Calculated properties

According to rev-vdW-DF2, the Pd_Pt defect 1.0 Å beneath the Si-terminated (011) surface of PtSi (unit cell with b < a < c) has a h_Pd above the clean-surface top atomic plane of -0.92 Å, a displacement Δr of Pd from its nominal lattice site of 0.06 Å, a nearest Pd–Si separation of 2.39 Å, a nearest Pd–Pt separation of 2.83 Å, a QTAIM charge of Pd of -0.58 e and a maximum host-atom displacement Δr_max of 0.06 Å. At the HSE06 ΔSCF on r2SCAN+rVV10 geometries level, a surface Hf atom (bonded to 3 O and 4 F, and to N of the adsorbate; 2.0 Å below the adsorbate-free surface's top heavy atom) beside intact adsorbed HNMe2 on monoclinic HfO2 (-111) surface after fluorination (18.3 × 10¹⁴ F atoms/cm²) (coverage = 0.76/nm2) (remark: its lab check passed, but had no case like this; the surface is metastable, as it has a lower form; a bond of the surface opens; less sure for a transition metal in a compound) shows an EB(Hf 4f7/2) − EB(substrate Hf 4f7/2) of 1.01 eV. According to rev-vdW-DF2, SiIN(C(CH3)(NCH(CH3)2))(CH(CH3)2) adsorbed on Ni/Si-terminated NiSi(010) (axes b < a < c) has a Si–I bond distance in the adsorbate of 2.65 Å. According to ωB97M-V/SMD//B3LYP-D4, the second transition state in the aqueous oxidation of the Ge-Si bond of Ge(SiH3)3-SiH3 (a cluster model of SiGe) by ClO⁻ (3 further explicit waters, etchant at 1 mol/L, multistep oxidation; at this point: Ge-O forms, Ge-Si breaks and O-Cl breaks) has a Ge-Si WBO (bond to leaving group) of 0.76, an IAO partial charge of the central Ge of -0.31 e, an IAO-derived partial atomic charge on the Si being displaced of 0.65 e and a Wiberg bond order (WBO) of the forming germanium–oxygen bond of 0.09. According to r²SCAN, Mg at the Al position adjacent to Si at the Al position (Mg_Al–Si_Al) in α-aluminium oxide (R-3c) (most favourable atomic arrangement for each defect charge) (remark: not checked against measurements) has a relaxation volume of the defect with charge 0 of 0.9 Å^3, a slope of the defect formation energy versus biaxial strain in the (001) plane (tensile positive) for charge state 0 of -21 meV/% and a strain derivative of the defect formation energy under uniaxial tension along [100], charge state 0 of -8 meV/%. At the r²SCAN level, a Si vacancy with added 2 H near the interface of nitrided SiO2 on 4H-SiC(11-20) (Δz = 2.2 Å into 4H-SiC from interface 1) (remark: one site in one model; the defect moves or rebonds away from this site; includes a wider rearrangement of the stack; not checked against measurements) shows a defect passivation energy (products minus reactants) for a molecular H2 reservoir, with EF midway between the VBM and CBM of 4H-SiC of -3.38 eV. According to r2SCAN + T-matrix and Boltzmann transport, interstitial Al in zinc-blende GaSb (F-43m) (charge +1, no free-carrier scattering, 1e20 defects/cm³) (remark: this method missed its lab check on dopants that give free carriers; the defect's scattering is probably a little low) has a κL at 200 K of 28.6 W/mK, a κL at 400 K of 16.2 W/mK and a κL at 600 K of 11.2 W/mK. At the ωB97M-V/SMD//B3LYP-D4 with no outer waters level, aqueous [Ce(C6H6NO6)(H2O)5] (distorted capped square antiprismatic, doublet, ligand bound by 1 amine N and 3 carboxyl O; ligand, in any protonation state: nitrilotriacetate) shows a HOMO eigenvalue of -8.522 eV, an E(LUMO) (may correspond to a diffuse state) of 0.418 eV, an implicit solvation energy of -357.2 kJ/mol and a magnitude of the dipole moment of 21.82 D. At the HSE06 ΔSCF on r2SCAN geometries level, Cl on Se's site next to Ta on W's site in 2H-WSe2 (P63/mmc) (2H polytype, at the measured lattice, charge 0, atom: Cl with 2 W at 2.47 Å and 1 Ta at 2.50 Å, part of the defect) (remark: such values missed their lab check, which had only other elements) shows a Cl 2p XPS chemical shift vs. Cl on the Se site (q = +1) of -0.53 eV. At the r²SCAN level, an O atom (bonded to 2 In and 2 Zn at 1.95 to 2.20 Å) in amorphous 2:1:3 indium-gallium-zinc oxide (quenched sample no. 6, free of defects) (remark: such values missed their lab check; a learned potential made the glass) shows a C_Q(¹⁷O) of 1.53 MHz and an electric field gradient asymmetry parameter of 0.56. According to r2SCAN+rVV10//rev-vdW-DF2, Si2H6/CO-covered δ-Ni2Si(100) (b < a < c, Ni-terminated, 5.7 CO/nm²) (1.05 nm² of surface per periodic cell) (remark: the same calculation in rev-vdW-DF2 missed its lab check on clean surfaces; an adsorbate has partly split; it may split as it lands) has an adsorption energy ΔE_ads (exothermic negative) of -1.76 eV and a ΔE_ads relative to the clean surface (positive = weaker adsorption) of 1.69 eV. At the binary-encounter-Bethe (BEB) theory on Hartree-Fock orbitals with an ωB97M-V threshold level, gaseous Si(allyl)Me3 (name: (allyl)trimethylsilane) (remark: this method missed its lab check) shows a σ_max (total electron-impact ionization) of 19.3 Å². At the r2SCAN+rVV10//rev-vdW-DF2 level, AlH(CH3)2 adsorbed on Al-terminated RuAl(100) precovered with 5.6 Cl per nm² (1.07 nm² cell) (remark: the same calculation in rev-vdW-DF2 missed its lab check on clean surfaces; the search may have missed a lower arrangement of the layer) shows an adsorption energy ΔE_ads (exothermic negative) of -2.76 eV and a ΔE_ads relative to the clean surface (positive = weaker adsorption) of -0.53 eV. According to r2SCAN-D4//ωB97X-D3(BJ), the gas-phase oxidative addition of GeH4 to PtCl2(CO)2 to form PtH(GeH3)Cl2(CO)2 (remark: the same calculation in ωB97M-V missed its lab check on activation energies) has an activation enthalpy at 298 K relative to the separated reactants on the singlet surface of 91.6 kJ/mol. According to HSE06, Ca at the Al position adjacent to the H interstitial (Ca_Al–H_i) in wurtzite aluminium nitride (total magnetic moment 1 μB for q = +1 and 0 μB for q = 0) has a total mass-weighted distortion ΔQ (+1/0) of 1.48 amu^½ Å and a maximum ionic displacement between the +1 and 0 charge states of 0.15 Å. At the PBEsol level, Li hopping between interstitial positions in rhombohedral lanthanum aluminum oxide (R-3c) (path: the lowest for long-range travel, charge +1) (remark: not checked against measurements) shows a migration energy of 0.57 eV. At the r²SCAN level, an O atom (bonded to 4 In; 3.95 Å from the defect) at interstitial H (charge -1; as a hydroxyl; nearest metals Ga at 2.5 Å, In at 2.6 Å, In at 2.6 Å, Ga at 2.6 Å and In at 3.1 Å) in amorphous 3:1:1 indium-gallium-zinc oxide (remark: such values missed their lab check; a learned potential made the glass; metals trap two of the electrons, and in HSE06 such forms are almost never as stable as charge +1) shows a C_Q(¹⁷O) of 2.76 MHz and an electric field gradient asymmetry parameter of 0.60. According to HSE06, the N_O defect in a-Ga-Zn-O (Ga/Zn = 1/2) (remark: a learned potential made the glass; not checked against measurements, and a related check on crystals missed) has a SD of the (+1/-1) CTL over sites of 0.26 eV and a site-to-site spread (1σ) in the (+1/-1) defect level position above Ev of 0.29 eV. At the DD-PBE0 on HSE06 geometries level, Be at the B position adjacent to a N monovacancy (Be_B–V_N) in hexagonal boron nitride (at the measured lattice, charge +1, spin 1/2, about Cs symmetry, nucleus: B with 3 N at 1.42 to 1.45 Å, 2.53 Å from the atom with the most spin) (remark: this charge is never the stable one) shows an isotropic hyperfine parameter a for ¹¹B of 25.2 MHz, a dipolar hyperfine coupling T of ¹¹B (A∥ = a_iso + 2T) of 1.59 MHz, a CQ(¹¹B) of 3.70 MHz and a net unpaired spin inside the atomic Voronoi polyhedron of 0.006 electrons. According to HSE06, Ni at the Ga position (Ni_Ga) in gallium aluminum phosphide (Ga3AlP4) (P-43m) (atomically ordered alloy) (remark: this method missed its lab check on levels) has a 0–0 transition energy for hole capture starting from charge state -2 of 1.66 eV, a relaxation energy for hole capture in charge state -2 of 0.16 eV, an avg. phonon energy (h⁺ capture at q = -2) of 30 meV, a lower bound on the Huang–Rhys factor S for hole capture in charge state -2 of 5.4, a crossing-point barrier for nonradiative multiphonon hole capture by the center in charge state -2 of 3.43 eV and an Eem (radiative h⁺ capture, initial charge -2) of 1.50 eV. According to PBEsol on rescaled r2SCAN geometries, the W-O pair (W on Mo's site and interstitial O) in molybdenum (Mo) (Im-3m) (separated by 3.79 Å, 1 host atom adjacent to both, 4 Mo around O, 108-site supercell) (remark: not checked against measurements) has a binding energy Eb (positive values indicate an attractive interaction) of -0.010 eV. According to BEEF-vdW on rev-vdW-DF2 geometries, an ordered monolayer of the carboxylic acid C12H22O2 (R-COOH → RCOO* + ½ H2, R = undec-10-enyl) on bare TiN(100) surface (remark: not checked against measurements; a small difference, which magnifies errors) has a ΔE_rxn per additional molecule for a coverage change from 3.20 to 3.74 nm⁻² (exothermic if negative) of -3.5 eV and a ΔE_rxn per additional molecule for a coverage change from 3.74 to 4.48 nm⁻² (exothermic if negative) of -2.7 eV. At the r2SCAN+rVV10 level, a bilayer of GaSe-type Ga2SSe (Se-Ga-Ga-S from the bottom) on PtSe2 in AbC BccB stacking (site order bottom to top, uppercase = anion, coherently strained layers) (remark: not checked against measurements) shows a VBM relative to the vacuum level above (at 0.21 of the way from Γ to K) of -5.884 eV, a wavefunction weight on layer 1 from the bottom at the valence band edge Ev of 60 %, a wavefunction weight on layer 2 from the bottom at the valence band edge Ev of 40 %, a conduction band edge Ec at 0.75 of the Γ–K distance from the zone center, relative to the vacuum level on the upper side of -4.467 eV, a wavefunction weight on layer 1 from the bottom at the conduction band edge Ec of 99 % and a wavefunction weight on layer 2 from the bottom at the conduction band edge Ec of 1 %. At the rev-vdW-DF2 level, an ordered monolayer of the thiol C10H5F17S (R-SH → RS* + H*, R = 1H,1H,2H,2H-perfluorodecyl, H* on a surface anion) on pristine (110) surface of rutile GeO2 (remark: this kind of calculation missed its lab check; sensitive to the slab's thickness) shows a packing density with the lowest energy per molecule among 2.24, 2.8 and 3.74 of 2.80 molecules/nm². According to r2SCAN with a full core hole, an O atom (neighbours Ga at 1.81 Å (which has 4 O), In at 2.10 Å (5 O), In at 2.18 Å (5 O), In at 2.61 Å (6 O)) in amorphous 3:2:1 indium-gallium-zinc oxide (pristine structure from quench run 1, 1 eV line broadening, absolute energy scale set by the measured peak of ZnO) (remark: such values missed their lab check; a learned potential made the glass) has a photon energy at which the O K-edge absorption cross section first reaches 0.25 Mb of 531.92 eV, an O K-edge absorption centroid position in the 528–548 eV window of 538.75 eV, a position of the 1st of 4 absorption peaks at the O K edge of 533.8 eV, an energy position of oxygen K-edge XANES peak 2 of 4 of 536.9 eV, an energy of the 3rd of 4 absorption maxima at the oxygen K edge of 540.5 eV and an O K-edge XANES peak energy (peak 4 of 4) of 543.2 eV. At the HSE06 + one-dimensional multiphonon theory level, the F interstitial adjacent to the O interstitial (F_i–O_i) in diamond cubic elemental silicon (total magnetic moment 0 μB for q = +1 and 1 μB for q = 0) (remark: one charge is never the lowest (negative U); from an extrapolated curve; such values missed their lab check badly, and real capture can be far faster) shows an electron capture cross section by direct multiphonon emission at 150 K for the defect in charge state +1 of 2.9e-14 cm². According to r2SCAN+rVV10, hexagonal wurtzite GaN with 2.08% anion-site P doping (unstrained Ga48PN47 supercell) (remark: this method missed its lab check) has a high-frequency dielectric constant perpendicular to the c axis of 5.50 and an εzz^∞ (z ∥ c) of 5.68. According to harmonic transition-state theory on r2SCAN+rVV10//rev-vdW-DF2, the elementary step *BOC(CF3)(CHC(CF3)(O)) → *hfac + *B over Rh(100) (hfac: hexafluoroacetylacetonate) (remark: the same calculation in rev-vdW-DF2 missed its lab check on barriers) has a lg(k_fwd/s⁻¹) at 200 °C of 1.8, a lg(k_fwd/s⁻¹) at 300 °C of 3.8, a lg(k_fwd/s⁻¹) at 400 °C of 5.2 and a log10 of the reverse reaction rate per site in s⁻¹ at unit coverages and 300 °C of 3.9. At the r2SCAN-D4/SMD//B3LYP-D4 level, the aq. reaction producing NH3 + TiF3(OOH) from H2O2 + TiF3(NH2) (pure water as a continuum only, non-dissociated solutes at 1 mol/L) (remark: checked against only a few measurements) shows a ΔrG(25 °C) of -66.4 kJ/mol. At the RPBE level, B diffusion along the coincidence interface of Mo(110) with β-Si3N4(0001) (periodic interface cell with 15:2 surface cells, 19.5° between the lattices, Si3N4 strain 3.6% × 1.5%) (remark: the same calculation in r2SCAN missed its lab check; an idealized interface; some host atoms leave their sites in the lowest form) shows an energy barrier for interstitial boron migration parallel to [-111] of 2.09 eV and an energy barrier for interstitial boron migration parallel to [1-12] of 1.80 eV. According to PW6B95-D3(BJ)//ωB97X-D3(BJ), the gas-phase protolysis Ru(OH)Cl3 + H2O → Ru(OH)2Cl2 + HCl (remark: the same calculation in ωB97M-V missed its lab check on activation energies; the saddle lies below the separated products) has an activation enthalpy at 298 K relative to the separated reactants on the singlet surface of 6.9 kJ/mol. According to optB88-vdW//rev-vdW-DF2, HCOOH(ads) → CHOH(ads) + O(ads) on chd-precovered (1.2 nm⁻²) Ru(10-15) (1.69 nm² cell, chd: 1,3-cyclohexadiene) (remark: the same calculation in rev-vdW-DF2 missed its lab check on clean surfaces' barriers; any barrier to entering the layer is left out) has a TS energy vs. gas-phase reactant of -0.48 eV.